Calculated properties

Formula & Space group & Theory & Volume [Å³ per atom] \\
\hline
tetragonal Sc2WMo4 & I4/mmm & r²SCAN & 17.8 \\